optB88-vdW on rev-vdW-DF2 geometries run on (111) face of bare nickel, ordered monolayer of the phosphonic acid C11H26NO3P (R-PO(OH)2 → RPO3H* + ½ H2, R = 11-aminoundecyl), grafting density 4.81 molecules/nm², 1 per simulation cell (remark: not checked against measurements; uncertain by about 0.2 μB) finished: change in the ferromagnetic slab's spin moment on coating = 0.2 μB per molecule